Formula; Space group; Case; Theory; Substitution energy [eV]
CaNb2Ru3; #123; Zr_{Nb} center, 1 of 8 replaced; r²SCAN+rVV10; -0.72
alpha-SrSiO3; #15; K_{Sr} center (site 2 of 2), 1 of 6 replaced; DFT-PBEsol; 5.32
TaNbMo2C2; #156; W_{Ta} center, 1 of 4 replaced; r²SCAN+D3(BJ); 1.13
TaWMo3N5; #156; Nb_{W} center, 1 of 4 replaced; MACE-MPA-0 (machine-learned potential); -1.49
Ti2VFe; #123; Mn_{V} center, 1 of 8 replaced; DFT-HSE06; 0.50
HfZr2CN2; #139; O_{C} center, 1 of 5 replaced; MACE-MPA-0 (machine-learned potential); -2.97
CsCl-type CaHg; Pm-3m; Ga substituting for Hg, 1 in 16; DFT-PBEsol; 0.33
WC-type NbN; #187; Ge_{Nb} center, 1 of 18 replaced; r²SCAN+SOC; 5.10
RuAsP; #10; Sn_{As} center, 1 of 8 replaced; PET-OMat-S (machine-learned potential); 1.32
Au2Cu3Zn3; #47; Cd_{Cu} center (next to 4 Au, 4 Cu and 4 Zn), 1 of 12 replaced; DFT-HSE06; 0.17
Mg5Zn; #155; Al_{Zn} center, 1 of 8 replaced; DFT-r2SCAN; 0.14
Sc2RuZn4; P4/nmm; Zr substituting for Sc (10-fold site), 1 in 8; DFT-r2SCAN; 0.31